Calculated properties

| crystal | symmetry | system | theory | remark | result |
|---|---|---|---|---|---|
| monoclinic hafnium(IV) oxide | - | C interstitial, μ_tot(q = +3) = 1 μB, μ_tot(q = +2) = 0 μB, q = +2 in a metastable atomic configuration | HISS | one charge is never the lowest (negative U); such values missed their lab check | vertical emission energy if radiative (electron capture at charge +3) 1.56 eV; vertical photoionization energy (electron release from charge +2) 5.61 eV |
| monoclinic zirconium(IV) oxide | - | Zr-site Os, μ_tot(q = -3) = 1 μB, μ_tot(q = -4) = 0 μB, q = -3 in a metastable atomic configuration | HSE06 | one charge is never the lowest (negative U); the host also self-traps holes; such energies were too low in their lab check | vertical emission energy if radiative (hole capture at charge -4) 3.25 eV; vertical photoionization energy (hole release from charge -3) 5.03 eV |
| 4H-carborundum | No. 186 | N interstitial, M_tot = 0 μ_B at q = +1, M_tot = 1 μ_B at q = 0 | HISS | such values missed their lab check | vertical emission energy if radiative (electron capture at charge +1) 2.02 eV; vertical photoionization energy (electron release from charge 0) 3.07 eV; vertical emission energy if radiative (hole capture at charge 0) 0.62 eV; vertical photoionization energy (hole release from charge +1) 1.66 eV |
| diamond cubic Si | Fd-3m | Pd on Si's site, net spin 0 μB at charge +2 and 1 μB at charge +1 | HISS | such values missed their lab check | vertical emission energy if radiative (electron capture at charge +2) 1.16 eV; vertical photoionization energy (hole release from charge +2) 0.26 eV |
| β-Si3N4 | P63/m | B on Si's site, net spin 1 μB at charge 0 and 0 μB at charge -1 | r2SCAN | such energies were too low in their lab check | vertical emission energy if radiative (electron capture at charge 0) 3.90 eV; vertical photoionization energy (hole release from charge 0) 1.08 eV |
| zinc-blende SiGe | - | Si-site Tc, chemically ordered alloy, total spin moment of 1 μ_B in the 0 charge state and 0 μ_B in the -1 charge state | HSE06 | such energies were too low in their lab check | vertical emission energy if radiative (electron capture at charge 0) 0.60 eV; vertical photoionization energy (electron release from charge -1) 0.72 eV; vertical emission energy if radiative (hole capture at charge -1) 0.37 eV; vertical photoionization energy (hole release from charge 0) 0.49 eV |
| α-aluminum(III) oxide | - | Au interstitial, M_tot = 0 μ_B at q = +5, M_tot = 1 μ_B at q = +4 | DD-r²SCAN | the same atoms are lower as another defect; one charge is never the lowest (negative U); an unsure charge correction; such values missed their lab check | vertical emission energy if radiative (electron capture at charge +5) 7.38 eV; vertical photoionization energy (hole release from charge +5) 2.77 eV |
| beta-gallium sesquioxide | - | Ga-site Cu, Ga site with 6 O ligands, mean bond length 2.00 Å, net spin moment 3 μB when the charge is +1 and 2 μB when it is 0 | HISS | such values missed their lab check | vertical emission energy if radiative (electron capture at charge +1) 3.29 eV |
| hexagonal lanthanum sesquioxide | No. 164 | La-site Zr, μ_tot(q = +1) = 0 μB, μ_tot(q = 0) = 1 μB, q = +1 in a metastable atomic configuration | r2SCAN | the host also self-traps holes; such energies were too low in their lab check | vertical emission energy if radiative (hole capture at charge 0) 3.01 eV |
| diamond (carbon) | - | substitutional Ru impurity, M_tot = 1 μ_B at q = +1, M_tot = 0 μ_B at q = 0 | HISS | such values missed their lab check | vertical emission energy if radiative (electron capture at charge +1) 5.54 eV; vertical photoionization energy (electron release from charge 0) 5.65 eV; vertical emission energy if radiative (hole capture at charge 0) 0.37 eV; vertical photoionization energy (hole release from charge +1) 0.47 eV |
| zinc-blende indium monophosphide | - | P monovacancy, M_tot = 0 μ_B at q = +3, M_tot = 1 μ_B at q = +2 | HISS | one charge is never the lowest (negative U); such values missed their lab check | vertical emission energy if radiative (electron capture at charge +3) 0.62 eV; vertical photoionization energy (electron release from charge +2) 1.60 eV; vertical emission energy if radiative (hole capture at charge +2) 0.13 eV; vertical photoionization energy (hole release from charge +3) 1.10 eV |
| low quartz (silicon(IV) oxide) | - | Si-site Zn, M_tot = 2 μ_B at q = +2, M_tot = 1 μ_B at q = +1 | HISS | it has rearranged away from the named sites; the same atoms are lower as another defect; the spin is unsure; such values missed their lab check | vertical emission energy if radiative (electron capture at charge +2) 6.45 eV; vertical photoionization energy (hole release from charge +2) 2.53 eV |
| alpha-gallium mononitride | - | Ga-site Ir, M_tot = 0 μ_B at q = +2, M_tot = 1 μ_B at q = +1 | HISS | such values missed their lab check | vertical emission energy if radiative (electron capture at charge +2) 1.77 eV; vertical photoionization energy (electron release from charge +1) 3.19 eV; vertical emission energy if radiative (hole capture at charge +1) 0.87 eV; vertical photoionization energy (hole release from charge +2) 2.29 eV |
| HfZrO4 | Pc | Pt on Hf's site, net spin 1 μB at charge -3 and 0 μB at charge -4 | HISS | it has rearranged away from the named sites; one charge is never the lowest (negative U); such values missed their lab check | vertical emission energy if radiative (electron capture at charge -3) 0.32 eV; vertical photoionization energy (electron release from charge -4) 3.62 eV |
| wurtzite AlN | P63mc | N on Al's site, net spin 0 μB at charge 0 and 1 μB at charge -1, in a metastable form at charge 0 | HSE06 | a lower electronic state was found; such energies were too low in their lab check | vertical emission energy if radiative (electron capture at charge 0) 2.08 eV; vertical photoionization energy (electron release from charge -1) 4.29 eV; vertical emission energy if radiative (hole capture at charge -1) 1.31 eV; vertical photoionization energy (hole release from charge 0) 3.51 eV |
| sinoite (disilicon dinitride oxide) | - | O monovacancy, M_tot = 0 μ_B at q = +2, M_tot = 1 μ_B at q = +1 | DD-r²SCAN | one charge is never the lowest (negative U); such values missed their lab check | vertical emission energy if radiative (electron capture at charge +2) 3.19 eV; vertical photoionization energy (electron release from charge +1) 7.60 eV; vertical emission energy if radiative (hole capture at charge +1) 0.45 eV; vertical photoionization energy (hole release from charge +2) 4.86 eV |